GeO4Ti in Cmmm, (010) slab, d_slab = 16.1 Å by vdW-DF-cx -> calculated bandgap energy 1.06 eV
In6Se5S in Cm by r²SCAN+D3(BJ) -> calculated bandgap energy 0.90 eV